Calculated properties

Compound; Case; Method; Remark; Result
non-crystalline In-Zn oxide of metal composition In:Zn = 2:1; "In atom (neighbours O at 2.03, 2.09, 2.13, 2.29 and 2.35 Å; nearest metal In at 3.13 Å; 2.31 Å from the defect) at an O vacancy (charge +2; the missing O was bonded to 3 In; nearest metals In at 2.0 Å, In at 2.3 Å, Zn at 3.3 Å, In at 3.3 Å and In at 3.6 Å)"; LAK on r²SCAN geometries; "such values missed their lab check, which had only other elements; a learned potential made the glass; the structure isn't a minimum in HSE06; includes a lasting rearrangement of the glass"; "QCC C_Q for In-115 412 MHz; ηQ 0.66"
non-crystalline In-Ga oxide of metal composition In:Ga = 1:2; "In atom (bonded to 6 O; 3.90 Å from the defect) at an O vacancy (charge +2; the missing O was bonded to 2 Ga; nearest metals Ga at 1.9 Å, Ga at 2.7 Å, Ga at 2.8 Å, In at 2.8 Å and Ga at 3.1 Å)"; HSE06 on r²SCAN geometries; "such values missed their lab check, which had only other elements; a learned potential made the glass"; QCC C_Q for In-115 168 MHz
amorphous In-Ga oxide (In:Ga = 1:1); In atom (bonded to 6 O at 2.06 to 2.40 Å), defect-free, quenched sample 8; HSE06 on r²SCAN geometries; "such values missed their lab check, which had only other elements; a learned potential made the glass"; QCC C_Q for In-115 -231 MHz
non-crystalline In-Zn oxide of metal composition In:Zn = 5:1; "In atom (bonded to 5 O; 2.89 Å from the defect) at interstitial H (charge -1; as H on metal; nearest metals In at 1.9 Å, In at 2.0 Å, Zn at 2.7 Å, In at 2.9 Å and In at 3.5 Å)"; r2SCAN; "such values missed their lab check, which had only other elements; a learned potential made the glass; usually not the lowest form at this charge; includes a lasting rearrangement of the glass"; "QCC C_Q for In-115 273 MHz; ηQ 0.54"
amorphous In-Ga-Zn oxide (In:Ga:Zn = 3:2:1); "In atom (bonded to 5 O; 2.50 Å from the defect) at interstitial H (charge -1; as a hydroxyl; nearest metals In at 2.4 Å, Zn at 2.4 Å, In at 2.5 Å, Ga at 2.6 Å and In at 3.1 Å)"; r2SCAN; "such values missed their lab check, which had only other elements; a learned potential made the glass; metals trap two of the electrons, and in HSE06 such forms are almost never as stable as charge +1"; "QCC C_Q for In-115 97 MHz; ηQ 0.69"
non-crystalline In-Ga oxide of metal composition In:Ga = 2:1; "In atom (bonded to 6 O; to 5 O without the defect; 2.70 Å from the defect) at interstitial H (charge +1; as a hydroxyl; nearest metals Ga at 2.4 Å, In at 2.6 Å, Ga at 2.7 Å, In at 2.7 Å and Ga at 2.8 Å)"; r2SCAN; "such values missed their lab check, which had only other elements; a learned potential made the glass"; "QCC C_Q for In-115 301 MHz; ηQ 0.60"
amorphous oxide with a metal composition of In:Ga:Zn = 1:1:2; "In atom (bonded to 4 O; 3.88 Å from the defect) at interstitial H (charge +1; as a hydroxyl; nearest metals Zn at 2.3 Å, Zn at 2.4 Å, Ga at 2.8 Å, Zn at 3.1 Å and Ga at 3.2 Å)"; HSE06 on r²SCAN geometries; "such values missed their lab check, which had only other elements; a learned potential made the glass; the sign means little, as η is near 1"; QCC C_Q for In-115 -188 MHz
amorphous oxide with a metal composition of In:Ga:Zn = 2:3:1; "In atom (with a share of the trapped electrons; neighbours O at 2.19, 2.20, 2.26, 2.28 and 2.44 Å; nearest metal Ga at 3.07 Å; 1.91 Å from the defect) at an O vacancy (charge 0; the missing O was bonded to 2 In and 2 Ga; nearest metals Ga at 1.7 Å, In at 1.9 Å, Ga at 2.6 Å, In at 2.7 Å and Ga at 3.6 Å)"; r2SCAN; "such values missed their lab check, which had only other elements; a learned potential made the glass"; "QCC C_Q for In-115 143 MHz; ηQ 0.37"
amorphous In-Ga-Zn oxide (In:Ga:Zn = 4:1:1); "In atom (bonded to 6 O; 3.29 Å from the defect) at an O vacancy with one H 4.1 Å away (charge -1; as H on metal; the missing O was bonded to 3 In and 1 Ga; the metals nearest to the vacant site are In at 1.6 Å, In at 1.7 Å, In at 2.5 Å, In at 3.3 Å and In at 3.4 Å)"; r2SCAN; "such values missed their lab check, which had only other elements; a learned potential made the glass; it may ionize in a larger cell; metals trap two of the electrons, and in HSE06 such forms are almost never as stable as charge +1"; "QCC C_Q for In-115 -232 MHz; ηQ 0.87"
non-crystalline In-Ga oxide of metal composition In:Ga = 3:1; "In atom (bonded to 6 O; 3.39 Å from the defect) at an O vacancy holding two H (charge 0; as two H on metals; the missing O was bonded to 3 In and 1 Ga; nearest metals In at 2.1 Å, Ga at 2.2 Å, In at 2.3 Å, In at 2.4 Å and In at 3.3 Å)"; r2SCAN; "such values missed their lab check, which had only other elements; a learned potential made the glass"; "QCC C_Q for In-115 117 MHz; ηQ 0.71"
amorphous In2O3; In atom (bonded to 5 O at 2.07 to 2.20 Å), defect-free, quenched sample 5; HSE06 on r²SCAN geometries; "such values missed their lab check, which had only other elements; a learned potential made the glass"; QCC C_Q for In-115 192 MHz
amorphous oxide with a metal composition of In:Ga:Zn = 5:1:3; In atom (bonded to 6 O at 2.16 to 2.30 Å), defect-free, quenched sample 6; HSE06 on r²SCAN geometries; "such values missed their lab check, which had only other elements; a learned potential made the glass"; QCC C_Q for In-115 -155 MHz